Computed values

the reaction Ru(acac)3* → Ru(acac)2* + acac* on Ru(0001) precovered with 3.1 C2H5 per nm², 1.59 nm² cell, acac: acetylacetonate; rev-vdW-DF2 (remark: this method missed its lab check on clean surfaces' barriers; a lower path may have been missed; only an estimate, as no saddle converged); activation barrier relative to the adsorbed reactant: 1.42 eV
the reaction cyclo[CH2CH2CH2CHCHCH]* → chd* + H* on Ir(100), chd: 1,3-cyclohexadiene; optB88-vdW//rev-vdW-DF2 (remark: the same calculation in rev-vdW-DF2 missed its lab check); activation barrier relative to the adsorbed reactant: 0.47 eV